Simulation summary

monoclinic S₅Se₅Sn₄V in No. 8, chlorine atom occupying a sulfur lattice site (site 5 of 5), dopant: Cl, 20% by PBE+D3(BJ) => cell parameter a 22.81 Å, b 3.712 Å, c lattice constant 8.754 Å, average distance from the impurity site to the 3 nearest atoms 2.681 Å, volume change per atom 2.618 %
monoclinic C₈Si₇Sn in No. 8, antimony atom occupying a silicon lattice site (site 5 of 7), on 1 of 14 sublattice sites by r2SCAN meta-GGA => cell parameter a 21.41 Å, b 3.175 Å, c lattice constant 5.499 Å, average distance from the impurity site to the 4 nearest atoms 2.092 Å, volume change per atom 2.947 %